Computed values

Cd5SSeTe3 (R3m) (+1.6% uniaxial deformation along [0001]) was studied in Stillinger-Weber (force field) (remark: without LO-TO splitting), where its top zone-centre optical mode equals 337 cm^-1.